First-principles data

1. TiAuGa (F-43m): DFT-r2SCAN (remark: without LO-TO splitting) top optical phonon 230 cm-1
2. Al$_{4}$N$_{3}$P (Pm, No. 6), under biaxial strain of -1.5% in the (001) plane: DFT-r2SCAN (remark: without LO-TO splitting) top optical phonon 745 cm-1
3. Li$_{3}$BiS$_{4}$ (I-42m, No. 121): DFT-HSE06 (remark: without LO-TO splitting) top optical phonon 376 cm-1
4. GeHfN$_{2}$O (Cm, No. 8): PET-MAD-S 1.6+D3(BJ) (machine-learned potential) (remark: without LO-TO splitting) top optical phonon 919 cm-1
5. ordered MgScMo$_{0.5}$W$_{0.5}$O$_{4}$ (C2/m, No. 12), external pressure of 5 GPa: DFT-r2SCAN (remark: not the ground state; without LO-TO splitting) top optical phonon 684 cm-1
6. AuIn$_{3}$As$_{2}$Te$_{2}$ (P-4m2, No. 115), external pressure of 6 GPa: DFT-r2SCAN (remark: without LO-TO splitting) top optical phonon 237 cm-1
7. CaVZnF6 (P312), +1.2% biaxial strain in the (0001) plane: DFT-r2SCAN (remark: without LO-TO splitting) top optical phonon 447 cm-1
8. Ga$_{7}$P$_{3}$AsSb$_{3}$ (R3m, No. 160): PET-MAD-S 1.6+D3(BJ) (machine-learned potential) (remark: without LO-TO splitting) top optical phonon 379 cm-1